Simulation summary

Task: estimate the DFT (PBEsol) result for the band of the rock of CH3 bonded to N (mixed with the antisymmetric N-C stretch of CH3 bonded to N; the 2nd highest in wavenumber of 4 such; 3 modes per cell) at the reacting site after the step N-H* + HfCp(NMe2)3 → N-Hf(C5H5)(NMe2)2* + HNMe2 on (0001) surface of β-Si₃N₄ bearing 6.0 NH₂ and 6.0 NH per square nanometer (1.5 nm² cell) (remark: such values missed their lab check in r2SCAN+rVV10; the product may have lower forms).
Answer: intensity-weighted band center in the harmonic approximation 1128 cm⁻¹

Task: estimate the rev-vdW-DF2 result for the band of the symmetric C-H stretch of CH3 bonded to N (2 modes per cell) at the reacting site after the step O-H* + SiMe2(NMe2)2 → O-SiMe2(NMe2)* + HNMe2 on hydroxylated α-cristobalite SiO₂(101) (single silanols, 4.9 OH/nm²) (1.6 nm² cell) (remark: such values missed their lab check in r2SCAN+rVV10; the product may have lower forms).
Answer: intensity-weighted band center in the harmonic approximation 2896 cm⁻¹

Task: estimate the PBEsol at r²SCAN's lattice result for a substitutional carbon dopant complexed with a substitutional aluminum dopant in diamond cubic Si [No. 227] (charge -1, C3v symmetry, local vibrational mode: the 2nd highest of 2).
Answer: harmonic mode frequency ω (64-site supercell, Brillouin zone sampled at one point) 578 cm⁻¹

Task: estimate the r2SCAN meta-GGA result for a hydrogen interstitial complexed with silicon replacing hafnium in m-HfO₂ (charge +1, C1 symmetry, local vibrational mode: the 6th highest of 6, a bend or wag of H across its bond to O) (remark: may lie within the host's longitudinal optical band).
Answer: harm. freq. 842 cm⁻¹ and ¹⁸O-labelled mode wavenumber in the harmonic approximation (label replacing one ¹⁶O at 0.99 Å from the H of the defect) 837 cm⁻¹